PBEsol gives AgScTe2 [P-421m, no. 113] an average volume per atom of 25 A^3/atom.
SevenNet-0 (machine-learned potential) gives MoNb2 [I4/mmm, no. 139] an average volume per atom of 17 A^3/atom.
r²SCAN predicts that Mo5Nb4Ti [P4/mmm, no. 123] has an average volume per atom of 16 A^3/atom.
PET-OMAD-S (machine-learned potential) predicts that Pd3Se [I-4, no. 82] has an average volume per atom of 15 A^3/atom.